Simulation summary

1. SiO2 on Si0.75Ge0.25(001) strained to Si, interstitial H (charge +1; 0.4 Å into the amorphous SiO2 from the interface; nearest its centre are H at 0.0 Å, Si at 1.5 Å and O at 2.4 Å) in a stack: PBEsol on HSE06 geometries (remark: atoms' shifts narrowly missed their lab check; one small model of the interface; the alloy is an ordered stand-in; includes a wider rearrangement of the stack) initial-state Si 2p binding-energy shift caused by the defect (one atom 1.5 Å from the defect's centre) 0.62 eV, initial-state O 1s binding-energy shift caused by the defect (one atom 2.4 Å from the defect's centre) 0.72 eV, initial-state O 1s binding-energy shift caused by the defect (one atom 2.5 Å from the defect's centre) 0.59 eV, initial-state O 1s binding-energy shift caused by the defect (one atom 2.6 Å from the defect's centre) 2.43 eV, initial-state O 1s binding-energy shift caused by the defect (one atom 2.7 Å from the defect's centre) 0.43 eV, initial-state O 1s binding-energy shift caused by the defect (one atom 2.9 Å from the defect's centre) 0.40 eV